{"formula": "rhombohedral GeSi5", "sg": "R32, rhombohedral", "xc": "r2SCAN", "C33 [GPa]": 221.5, "C44 [GPa]": 52.81, "Voigt-Reuss-Hill Poisson ratio ν_VRH": 0.211, "hardness (Vickers, empirical estimate) [GPa]": 10.08, "isotropic aggregate VP [km s⁻¹]": 7.958, "polycrystalline transverse sound velocity [km s⁻¹]": 4.816}
{"formula": "hexagonal RbKNaSb", "sg": "P6_3mc, hexagonal", "xc": "r2SCAN", "C33 [GPa]": 24.41, "C44 [GPa]": 7.60, "Voigt-Reuss-Hill Poisson ratio ν_VRH": 0.242, "isotropic aggregate VP [km s⁻¹]": 3.088, "polycrystalline transverse sound velocity [km s⁻¹]": 1.802, "Debye temperature (elastic) [K]": 174.8}
{"formula": "rhombohedral strontium hexafluorotitanate (SrTiF6)", "sg": "R-3m, rhombohedral", "case": "constrained to the SrCrF6 lattice", "xc": "PBEsol", "C33 [GPa]": 165.9, "C44 [GPa]": 23.43, "Voigt-Reuss-Hill Poisson ratio ν_VRH": 0.356, "isotropic aggregate VP [km s⁻¹]": 5.122, "polycrystalline transverse sound velocity [km s⁻¹]": 2.420, "Debye temperature (elastic) [K]": 350.2}
{"formula": "Sc4RuRh", "sg": "I422", "case": "at 4 GPa", "xc": "r2SCAN", "C33 [GPa]": 204.8, "C44 [GPa]": 12.67, "Voigt-Reuss-Hill Poisson ratio ν_VRH": 0.386, "isotropic aggregate VP [km s⁻¹]": 5.229, "polycrystalline transverse sound velocity [km s⁻¹]": 2.251, "Debye temperature (elastic) [K]": 282.9}